First-principles data

Sb on the Sn site in intermetallic SrCaPd4Sn2 in No. 187 (1 out of 8) was studied in vdW-DF2, where its average DOS within approximately ±0.4 eV of the Fermi level equals 0.502 states/eV per atom.
An ultrathin sheet of Mo2 Se1 Te3 in No. 6 (3-layer slab) was studied in HSE06+D3(BJ), where its average DOS within approximately ±0.2 eV of the Fermi level equals 0.137 states/eV per atom.
Within MACE-MPA-0 (machine-learned potential), Mg2Pd3Sb (magnesium palladium antimonide) in No. 12 is found to have a V/N of 17 Å3/atom.
Gd on the Y site in YCu2O4 (yttrium copper oxide) in No. 88 (1 out of 4) was studied in SevenNet-0 (machine-learned potential), where its substitution energy equals 0.2 eV.
In5AsSb4 in I-4 was studied in MACE-MPA-0+D3(BJ) (machine-learned potential), where its B_0 equals 46 GPa.
S on the O site (next to 2 La and 3 Y) in LaY4LuO9 (lanthanum yttrium lutetium oxide) in No. 8 (1 out of 27) was studied in DFT-r2SCAN, where its a-axis lattice constant equals 13.91 Å, its unit-cell parameter b equals 3.577 Å, its c lattice constant equals 8.745 Å, its mean dopant-site bond length (CN = 5) equals 2.732 Å and its relative variation of the volume per atom equals 1.843 %.
Within r²SCAN+rVV10, a neutral In-site vacancy (site 1 of 5) in intermetallic MgIn12Sn3 in No. 123 (32-atom cell, chemical potentials of the pure elements) (remark: doubtful: it includes the strain energy of another functional's geometry) is found to have a defect formation energy of 0.5 eV.
intermetallic TiNb7 in No. 139 was studied in DFT-PBEsol, where its V/N equals 17 Å3/atom.